Calculated properties

GW (G0W0 from r2SCAN) predicts that AlVO4 in F-43m has a calculated largest energy gap near the Fermi level of 6.543 eV and a calculated HOMO-LUMO energy gap ΔE_HL of 6.543 eV.
DFT (r2SCAN) predicts that Ba3Sc2ZrO9 in P-3m1 has an E_f of -3.23 eV atom⁻¹.